First-principles data

DFT (PBEsol) run on monoclinic VMg5O6 (space group C2/m) finished: net magnetic moment μ = 0.2 μB per atom